a 2-atom Ru cluster on Si(100)-(2×1), with one Cl on each dimer atom, lowest form found, including any reaction with the surface; rev-vdW-DF2 (remark: the same calculation in r2SCAN+rVV10 missed its lab check; may include a change of the surface itself; an atom lies within the surface; it reacts with the surface, and a lower structure may well be missing); energy per metal atom referenced to the bulk phase of the metal 1.62 eV; per-atom atomization energy of the supported cluster, to free atoms and the bare surface 5.54 eV